Calculated properties

Crystal	Space group	Case	Theory	Calculated E_gap [eV]	expt.
hexagonal TiVIr6	P-6m2	external pressure of 5 GPa	MS1	0.0	-
Ba2CdF6	I4/mmm	-	AM05	4.0	-
orthorhombic BaAg2SiSe2Te2	Fmm2	+3% strain along [001], no Poisson relaxation	WC	0.3	-
monoclinic Sc2V2O7	C2/m	alternating spin-up and spin-down (110) planes	HSE06	2.5	-
rhombohedral tin disulfide (SnS2)	R-3m	+2.4% strain along [1-100], no Poisson relaxation	HLE17	1.6	unstrained SnS2 (2H, P-3m1): band gap 2.2 eV (indirect)
orthorhombic Sb2InSn	Cmmm	-	rMS-RPBEl	0.0	-
Ge3Sn8C	P3m1	-	AM05	0.0	-
RbGaHf2O6	P4/mmm	at 5 GPa	PBEsol	1.7	-
Ni6ZnPb	P-6m2	-	AM05	0.0	-
trigonal ZnPbTeO6	P312	-	PBEsol	0.0	-
orthorhombic Cu2ZnGeTe4	Fmm2	-	PBE0	1.0	-
Cd4Ag4Bi3Sb	I4mm	-	HSE06	0.0	-
monoclinic SrCaLa2Ag2Te6	Pm	-	HSE06	1.4	-
monoclinic WV2Ge2Si4	C2/m	-	MS-B86bl	0.0	-
tetragonal Sr2ZnF6	I4/mmm	-	HSE06	6.6	-
Ti2AlC MAX phase	P6_3/mmc	+1.5% (10-10) biaxial strain	HSE03	0.0	unstrained Ti2AlC (MAX phase, P63/mmc): band gap 0 eV (a metal, no gap)
MnCoLiAu6	Cm	-	HSE06	0.0	-
trigonal In2NP	P3m1	P3m1-type order, 38% pairs of dissimilar atoms	PBEsol	0.0	-
triclinic C9H7N5	P-1	external pressure of 1.5 GPa	GW (G0W0 from r2SCAN)	6.0	-
tetragonal Ti3PtAu2	P4/mmm	lattice fixed to that of Sc3PtAu2	LDA	0.0	-
monoclinic MnO4	P2/m	alternating spin-up and spin-down (001) planes	HSE06+D3(BJ)	0.0	-
tetragonal PrRhNiGeSb	P4/nmm	-	PBEsol+SOC	0.0	-
Zr3S2Se2Te2	P3m1	on the lattice of Mo3S2Se2Te2	r2SCAN+rVV10	0.0	-
SiC	P-4m2	-	GFN1-xTB (tight binding)	0.0	SiC (4H, P63mc): band gap 3.23 eV (300 K)